Task: estimate the HSE06 with spin–orbit coupling result for ZnS0.5Te0.5/AlAs on GaAs0.71P0.29(110) (remark: this method failed a lab check: barrier for electrons).
Answer: conduction band lineup (AlAs measured from ZnS$_{0.5}$Te$_{0.5}$) -0.322 eV

Q: What does HSE06 with spin–orbit coupling give for the junction between Zn$_{0.625}$Cd$_{0.375}$Se and Cd$_{0.25}$Mg$_{0.75}$S$_{0.375}$Se$_{0.625}$, strained to Zn$_{0.625}$Cd$_{0.375}$Se (001)?
A: The conduction band lineup (Cd$_{0.25}$Mg$_{0.75}$S$_{0.375}$Se$_{0.625}$ measured from Zn$_{0.625}$Cd$_{0.375}$Se) is 0.440 eV, the valence band lineup (Zn$_{0.625}$Cd$_{0.375}$Se measured from Cd$_{0.25}$Mg$_{0.75}$S$_{0.375}$Se$_{0.625}$) is 0.768 eV, the computed energy gap of Zn$_{0.625}$Cd$_{0.375}$Se is 1.85 eV and the computed energy gap of Cd$_{0.25}$Mg$_{0.75}$S$_{0.375}$Se$_{0.625}$ is 3.06 eV.

Q: What does r²SCAN+rVV10 with HSE06 band edges give for NaCl-type holmium nitride (100) with an orthorhombic CsCuO(100) overlayer (remark: 4f levels left out)?
A: The valence band lineup (CsCuO measured from HoN) is -0.619 eV and the conduction band lineup (CsCuO measured from HoN) is 0.739 eV.

Task: estimate the DFT-r2SCAN result for the (041) surface of Hf$_{3}$P (Cmcm).
Answer: workfunction 3.9 eV